Calculated properties

DFT-r2SCAN predicts that CaZrTeO6 [P312] has a cell volume per atom of 13.7 Å³/atom.
DFT-r2SCAN predicts that TiTaPd2 [P4/mmm] has a plasma energy of 5.34 eV, a √⟨v_F²⟩ of 4.89 ×10⁵ m/s, a bulk resistivity × electron mean free path of 8.80 ×10⁻¹⁶ Ω m², a lowest plasma frequency ω_p of 4.64 eV, a largest principal value of ω_p of 5.66 eV and a figure of merit ρλ along the optimal transport axis of 7.82 ×10⁻¹⁶ Ω m².
DFT-r2SCAN gives Sc5Si2Sb [I4/mcm] a μ_0M_s of 0.16 T and a P(E_F) of 46 %.
DFT-r2SCAN predicts that Ba5Pd2Ag [I4/mcm] has a CIELAB lightness L* of 77, a colour parameter a* of 1, a b* value of 15 and a chroma C* of 15.
DFT-r2SCAN gives Cu4Zn3 [R-3] an imaginary part of the dielectric constant due to interband transitions at 3 eV of 8.7 and an imaginary part of the dielectric constant due to interband transitions at 5 eV of 5.5.
DFT-r2SCAN gives Mn3RhP2 [Pmc2_1] a first-neighbor distance r(Mn–P) of 2.28 Å and a first-neighbor distance r(Rh–P) of 2.31 Å.
DFT-r2SCAN predicts that Ti3PSe3 [I4_132] has a small-sphere absorption in water over the 400–700 nm range of 17 μm²/μm³ and a small-sphere absorption in water over the 700–1350 nm range of 6.6 μm²/μm³.
DFT-r2SCAN predicts that double perovskite LiSr2ReO6 [I4/m] has a density-of-states mass of conduction electrons of 2.2 m0, a N_c at 300 K of 7.9e+19 per cm³, an energy separation between the two lowest conduction bands of 0.77 eV, an effective mass of holes of 2.9 m0, a density-of-states mass m_d* for holes of 11 m0 and a N_v at 300 K of 8.9e+20 per cm³.
DFT-HSE06 predicts that ε-Cu3Sb [Pmmn] has a computed fundamental gap including spin–orbit effects of 0.00 eV.
DFT-r2SCAN gives Fe6BP2 [P-62m] a first-neighbor distance r(Fe–B) of 2.13 Å and a first-neighbor distance r(Fe–P) of 2.28 Å.
DFT-r2SCAN gives La8RuIr2Pd [P2/m] a density of states at the Fermi level of 0.87 per eV per atom.
DFT-r2SCAN predicts that La12GeSi6 [Im-3] has a 5d-projected local density of states at the Fermi level per eV per lanthanum atom of 0.84, a 4f-projected local density of states at the Fermi level per eV per lanthanum atom of 0.071, a 4s-projected local density of states at the Fermi level per eV per germanium atom of 0.012, a 4p-projected local density of states at the Fermi level per eV per germanium atom of 0.030 and a 3p-projected local density of states at the Fermi level per eV per silicon atom of 0.083.
DFT-r2SCAN gives Sr2MnRh4Sn3 [P-4m2] a largest sphere-integrated spin magnetisation of 4.03 Bohr magnetons.
DFT-r2SCAN gives Ti4TaCo [Cmmm] a V_zz at the Ta nucleus of 8.64 ×10²¹ V/m², a quadrupole asymmetry parameter for tantalum of 0.02, an abs(C_Q) for Ta of 662 MHz, a highest Ta NQR frequency of 142 MHz, a V_zz at the Co nucleus of 3.07 ×10²¹ V/m² and a quadrupole asymmetry parameter for cobalt of 0.79.
r²SCAN + spin-orbit coupling predicts that AgSbSiO5 [Pnna] has a valence-band spin splitting of 0.00 meV, a valence-band spin-splitting constant of 0.00 eV Å, a conduction-band spin splitting Δ_c of 0.00 meV and a coefficient α of the linear-in-k spin splitting in the conduction band of 0.00 eV Å.
DFT-r2SCAN gives Cs3CrH6 [Fm-3m] a largest sphere-integrated spin magnetisation of 2.17 Bohr magnetons.